Simulation summary

crystal & symmetry & case & method & result \\
\hline
Al5NP3As & Imm2 & - & r2SCAN meta-GGA & lowest optical phonon at the zone centre (negative if imaginary) 89.78 cm⁻¹; mean lattice thermal conductivity at 300 K 23.06 W/(m K); mean lattice thermal conductivity at 300 K with a single isotope of each element 23.06 W/(m K) \\
CdPd7 & Fm-3m & - & r2SCAN meta-GGA & lowest optical phonon at the zone centre (negative if imaginary) 91.30 cm⁻¹ \\
ZnGe4O9 & C2 & - & MACE-MPA-0 (machine-learned potential) & lowest optical phonon at the zone centre (negative if imaginary) -95.72 cm⁻¹ \\
Ag2HgBr2I2 & P1 & +0.75% biaxial strain in the (010) plane & DFT (PBEsol) & lowest optical phonon at the zone centre (negative if imaginary) 25.66 cm⁻¹ \\
Ag3Pt & Pm-3m & uniaxially strained by +1% along [111] & PET-OMAD-S (machine-learned potential) & lowest optical phonon at the zone centre (negative if imaginary) 111.9 cm⁻¹ \\
GaGeSb & R-3m & - & MACE-MPA-0 (machine-learned potential) & lowest optical phonon at the zone centre (negative if imaginary) 32.20 cm⁻¹ \\
InLa7 & Fm-3m & uniaxially strained by +3% along [110] & HSE06 hybrid DFT & lowest optical phonon at the zone centre (negative if imaginary) -35.99 cm⁻¹ \\
In2LiAsTe2 & I-4m2 & - & r2SCAN+D4 & lowest optical phonon at the zone centre (negative if imaginary) 42.04 cm⁻¹ \\
Zn5BeS4Se2 & P3m1 & - & DFT (PBEsol) & lowest optical phonon at the zone centre (negative if imaginary) 39.98 cm⁻¹; mean electronic relative permittivity 6.306; long-wavelength refractive index (mean over directions) 2.511; birefringence (extraordinary less ordinary index) 0.015 \\
CdLiPTe4 & I-4 & - & PET-OMat-S (machine-learned potential) & lowest optical phonon at the zone centre (negative if imaginary) 18.63 cm⁻¹ \\
Ta2Co & I4/mcm & +1% biaxial strain in the (110) plane & HSE06 hybrid DFT & lowest optical phonon at the zone centre (negative if imaginary) 73.37 cm⁻¹ \\
SnHgLi2Te4 & I-42m & - & r2SCAN meta-GGA & lowest optical phonon at the zone centre (negative if imaginary) 31.94 cm⁻¹; lattice thermal conductivity along the c axis at 300 K 1.205 W/(m K); mean lattice thermal conductivity at 300 K with a single isotope of each element 1.667 W/(m K) \\
indium(III) telluride (In2Te3) & I41md & - & r2SCAN meta-GGA & lowest optical phonon at the zone centre (negative if imaginary) 26.66 cm⁻¹ \\
polonium dioxide (PoO2) & Fm-3m & +3% biaxial (001) strain at constant perpendicular cell length & DFT (PBEsol) & lowest optical phonon at the zone centre (negative if imaginary) 154.9 cm⁻¹ \\
Cd2MgS2Te & P3m1 & at p = 3 GPa & HISS & lowest optical phonon at the zone centre (negative if imaginary) 31.92 cm⁻¹ \\
NiRuV & P-6m2 & - & HISS & lowest optical phonon at the zone centre (negative if imaginary) -156.2 cm⁻¹ \\
NSe2 & Im-3 & - & r2SCAN+D3(BJ) & lowest optical phonon at the zone centre (negative if imaginary) -27.71 cm⁻¹ \\
Au2SrSiS3Se & P1 & - & DFT (PBEsol) & lowest optical phonon at the zone centre (negative if imaginary) 27.76 cm⁻¹ \\
As4Se5 & P21/m & at 3 GPa & HSE06+D3(BJ) & lowest optical phonon at the zone centre (negative if imaginary) 27.40 cm⁻¹ \\
Zr2SiGeO8 & I-4m2 & (110) plane strained biaxially by +1% & r2SCAN meta-GGA & lowest optical phonon at the zone centre (negative if imaginary) 128.6 cm⁻¹; mean electronic relative permittivity 4.031; long-wavelength refractive index (mean over directions) 2.008 \\
BiGaK2O4 & P2/m & - & vdW-DF3-opt2 & lowest optical phonon at the zone centre (negative if imaginary) -73.21 cm⁻¹ \\
roquesite (copper indium sulfide) & - & -3% biaxial (100) strain at constant perpendicular cell length & DFT (PBEsol) & lowest optical phonon at the zone centre (negative if imaginary) 61.34 cm⁻¹ \\
Ag3Ba2P & Pmm2 & - & PET-OMat-S (machine-learned potential) & lowest optical phonon at the zone centre (negative if imaginary) 50.04 cm⁻¹ \\
Sc2Sr3O6 & I4/mmm & - & r2SCAN meta-GGA & lowest optical phonon at the zone centre (negative if imaginary) 68.72 cm⁻¹; mean electronic relative permittivity 3.735; long-wavelength refractive index (mean over directions) 1.933; birefringence (extraordinary less ordinary index) -0.009 \\
HfZnSb & P4/nmm & - & PET-OMat-S (machine-learned potential) & lowest optical phonon at the zone centre (negative if imaginary) 73.94 cm⁻¹ \\
NiPd5Ag2 & P2/m & - & r2SCAN meta-GGA & lowest optical phonon at the zone centre (negative if imaginary) 58.51 cm⁻¹ \\
LiNbOsGe & F-43m & - & r2SCAN meta-GGA & lowest optical phonon at the zone centre (negative if imaginary) 184.0 cm⁻¹; mean electronic relative permittivity 21.97; long-wavelength refractive index (mean over directions) 4.687; birefringence (extraordinary less ordinary index) 0.000 \\
HfPt4Se9Te & P3m1 & +2.4% biaxial strain in the (0001) plane, other dimensions held & rVV10 & lowest optical phonon at the zone centre (negative if imaginary) 14.11 cm⁻¹ \\
ZnAlSbTe & R3m & -1% uniaxial strain along [1-100] & DFT (PBEsol) & lowest optical phonon at the zone centre (negative if imaginary) 43.29 cm⁻¹ \\
Ag2TlGaSSe3 & P1 & - & r2SCAN meta-GGA & lowest optical phonon at the zone centre (negative if imaginary) 21.88 cm⁻¹ \\
AlGa2BP4 & P3m1 & (10-10) plane strained biaxially by +3% & DFT (PBEsol) & lowest optical phonon at the zone centre (negative if imaginary) 70.50 cm⁻¹ \\
Ir4FeGe3 & P4/mmm & - & DFT (PBEsol) & lowest optical phonon at the zone centre (negative if imaginary) 36.84 cm⁻¹ \\